Simulation summary

compound  space group  method  result
Sr₂La₂MgRuO₈  P1̄  r2SCAN  heat of formation -2.91 eV atom⁻¹
SrGa₂Ge₂  P3̄m1  r2SCAN  4d-projected local density of states at the Fermi level per eV per strontium atom 0.097; 4s-projected local density of states at the Fermi level per eV per gallium atom 0.055; 4p-projected local density of states at the Fermi level per eV per gallium atom 0.060; 4s-projected local density of states at the Fermi level per eV per germanium atom 0.015; 4p-projected local density of states at the Fermi level per eV per germanium atom 0.17